formula & symmetry & method & bulk modulus [GPa] \\
\hline
FeCo$_2$Ni$_3$ & C2/m & EAM (force field) & 169 \\